Compound & Symmetry & Functional & Result \\
\hline
Al$_{5}$NiPtSr & Imm2, #44 & r²SCAN & resistivity times mean free path along worst axis 21.9 ×10⁻¹⁶ Ω m² \\
inverse Heusler CoMn$_{2}$Si & - & r²SCAN & elastic constant (C11) 291 GPa; elastic constant (C12) 106 GPa; elastic constant (C44) 137 GPa \\
SnNbS2 & P-6m2 & r²SCAN & wavelength (dip in reflectance) 460 nm; reflectance (dip in reflectance) 42 % \\
Ag$_{5}$In$_{2}$ & Cccm, #66 & r²SCAN & field gradient Vzz (In) -7.17 ×10²¹ V/m²; field gradient's asymmetry (In) 0.60; quadrupole coupling size (In) 134 MHz; highest NQR line (In) 21.6 MHz \\
AuGaV & P4/nmm, #129 & r²SCAN & resistivity times mean free path along worst axis 86.3 ×10⁻¹⁶ Ω m² \\
CuFeSe4 & P2/m & r²SCAN & magnetisation 0.29 T; spin polarisation at Fermi level 42 % \\
BaCa2MgSi2O8 & P-3m1 & r²SCAN & nearest neighbours (Si–O) 1.61 Å; nearest neighbours (Mg–O) 2.04 Å; nearest neighbours (Ca–O) 2.24 Å; nearest neighbours (Ba–O) 2.74 Å \\
Na$_5$CoO$_2$S & P4/mmm, No. 123 & r²SCAN & mean spins with what they induce (Co) 2 μB \\
Al$_{4}$CuGaSe$_{8}$ & P$\bar{4}$2m, #111 & r²SCAN & distance to the next valence band 0.00 eV \\
Ag$_{7}$NbS$_{6}$ & Pc, #7 & r²SCAN & electron density of states mass 0.30 m_e; effective density of conduction states at 300 K 4.1e+18 per cm³; distance to the next conduction band 0.42 eV; hole mass 2.8 m_e; hole density of states mass 3.2 m_e; effective density of valence states at 300 K 1.4e+20 per cm³ \\
monoclinic C3H2AgN3O2 & #14 & r²SCAN+rVV10 & formation energy -0.11 eV/atom \\
AgF$_{6}$Li$_{2}$Ni & P1, #1 & r²SCAN+U & mean Bader basin volume (Li) 3.1 Å³; mean Bader basin volume (Ag) 15.1 Å³; mean Bader basin volume (Ni) 8.7 Å³; mean Bader basin volume (F) 13.7 Å³ \\
AlBiCrO$_{6}$ & P4$_{2}$nm, #102 & r²SCAN & mean Bader basin volume (Bi) 12.3 Å³; mean Bader basin volume (Al) 3.3 Å³; mean Bader basin volume (Cr) 6.8 Å³; mean Bader basin volume (O) 12.1 Å³ \\
La$_{2}$PdTe$_{3}$ & Pnma, #62 & r²SCAN+rVV10 & electrons per atom (filled shells, La 5d) 1.9; electrons per atom (filled shells, La 4f) 0.2; band centre from the valence band top (filled shells, La 4f) -1.82 eV; electrons per atom (filled shells, Pd 4d) 9.4; band centre from the valence band top (filled shells, Pd 4d) -2.67 eV; electrons per atom (filled shells, Te 5s) 1.7 \\
Cd2RhF8 & C2/m & r²SCAN & formation energy -2.13 eV/atom \\
InLa & P4/mmm, #123 & r²SCAN & nearest neighbours (La–In) 3.45 Å \\
N$_{2}$S$_{2}$Sn & C2/m, #12 & r²SCAN+rVV10 & mean Bader basin volume (Sn) 14.4 Å³; mean Bader basin volume (N) 18.5 Å³; mean Bader basin volume (S) 28.9 Å³ \\
Co2Ti3P6TeO24 & R3 & r²SCAN+U & field gradient Vzz (Te) -8.09 ×10²¹ V/m²; field gradient's asymmetry (Te) 0.00 \\
Cr$_{2}$MgO$_{8}$Ra & P$\bar{3}$m1, #164 & r²SCAN & mean Bader basin volume (Ra) 27.5 Å³; mean Bader basin volume (Mg) 4.6 Å³; mean Bader basin volume (Cr) 7.2 Å³; mean Bader basin volume (O) 17.2 Å³ \\
Zr12In3Sb & Pmmm & r²SCAN & magnetic moment 0.16 μB/atom \\
As$_{2}$BaZn & Cmcm, #63 & r²SCAN+rVV10 & quadrupole coupling size (Zn) 0.947 MHz; highest NQR line (Zn) 0.260 MHz \\
Co$_{5}$Mo & P$\bar{6}$2m, #189 & r²SCAN & resistivity times mean free path along worst axis 11.0 ×10⁻¹⁶ Ω m²; spin polarisation of current -7 % \\
Bi$_{3}$SnTi$_{12}$ & Pmmm, #47 & r²SCAN & formation energy -0.22 eV/atom \\
CsGaSnTe$_{3}$ & Cmcm, #63 & r²SCAN+rVV10 & states at Fermi level with spin-orbit coupling 0.06 per eV per atom \\